Calculated properties

Formula, Symmetry, Functional, Result
RbAuBrCl2, "P4/m, no. 83", r²SCAN+rVV10, magnetic moment per atom 0.00 μB per atom
SrGa3, "Cmcm, no. 63", r²SCAN+rVV10, ΔE_f -0.53 eV atom⁻¹
Cs4HgBi2, "C2/m, no. 12", r²SCAN+rVV10, theoretical E_g^dir 1.20 eV
NaTmF4, "P21/m, no. 11", DFT-r2SCAN, ΔE_f -4.03 eV atom⁻¹